Computed values

r2SCAN+rVV10 run on initially bare anatase TiO2(001), after adsorbing 5.5 HF per nm², 1.28 nm² cell (remark: a rebuilt layer, which a real surface needn't reach; from a provisional projection; the starting surface has a lower form) finished: average Ti-O back-bond ICOHP before surface modification (bonds that stay intact, surface Ti that receives 1 added F) = -4.56 eV, mean ICOHP of the intact Ti–O back bonds after modification, for surface Ti bonded to 1 added F = -4.55 eV